{"compound": "Si(001)–SiO2 interface", "system": "Si atom (bonded to 4 O at 1.61 to 1.64 Å; 2.0 Å into the amorphous SiO2 from the interface) in a stack", "method": "HSE06", "remark": "one small model of the interface", "ground-state intrinsic atomic orbital (IAO) charge on the silicon atom [e]": 1.83}
{"compound": "gaseous MoCl3(OiPr)", "system": "name: trichloro(isopropoxo)molybdenum", "method": "B2GP-PLYP-D3(BJ)//ωB97X-D3(BJ)", "remark": "the singlet is spin-contaminated, so the true gap is probably about twice this", "electronic energy difference (singlet minus triplet) [eV]": 0.35}
{"compound": "H interstitial in amorphous Ga-Zn-O (Ga:Zn = 1:5)", "system": "simulation cell of 150 atoms, sample ID 1", "method": "HSE06 (relaxed in HSE06)", "remark": "a learned potential made the glass; not checked against measurements; the RPA puts such levels lower in energy", "charge transition level ε(+1/-1) below the CBM using the lowest-energy site of each charge state (-1 state restricted to the hydride) [eV]": -0.45, "EC − ε(+1/-1) with each charge state at its lowest-energy site [eV]": -0.36}
{"compound": "gaseous RhH2Cl(CO)", "method": "ωB97X-D3(BJ)", "total dipole moment [D]": 3.48}
{"compound": "α-cristobalite SiO2(101) with 4.9 single silanols per nm²", "system": "etch step (*O)2HfF2 + H2O(g) → (*O)HfF2(OH) + *OH (H2O breaking the Hf-O back bond; once the site has reacted with 1 HF; Hf in place of the reacting Si atom; the site also has a dative bond to *OH), 1.63 nm² cell", "method": "r2SCAN+rVV10", "energy of the highest occupied state of the initial slab, referenced to vacuum [eV]": -8.31, "vacuum-referenced lowest unoccupied eigenvalue of the slab prior to the step [eV]": -1.82, "change in surface-normal dipole per cell with products adsorbed vs. the pre-reaction surface (outward positive) [e Å]": 0.41}
{"compound": "Cl interstitial in amorphous InGaZnO4", "system": "site mean, EF set to the CBM, μ = ½E(Cl2)", "method": "r2SCAN", "remark": "a learned potential made the glass; not checked against measurements", "E_f (q = -1) [eV]": -0.81}
{"compound": "gaseous SeH2", "method": "PBE0-D3(BJ)", "permanent dipole moment [D]": 0.64, "HOMO energy level [eV]": -7.11, "computed ε_LUMO − ε_HOMO [eV]": 6.62, "zero-point vibrational energy [kJ mol⁻¹]": 35.6, "standard molar entropy S°_m(298 K) [J/(mol K)]": 219, "wavenumber of the strongest IR-active mode in the harmonic approximation [cm-1]": 2441}
{"compound": "gas-phase adduct of Co(CO)3 with SiH2Cl2 preceding oxidative addition to form CoH(SiHCl2)(CO)3", "system": "spin multiplicity 2", "method": "PBE0-D3(BJ)//ωB97X-D3(BJ)", "remark": "not checked against measurements", "ΔH(298 K) relative to separated reactants [kJ mol⁻¹]": -34.3}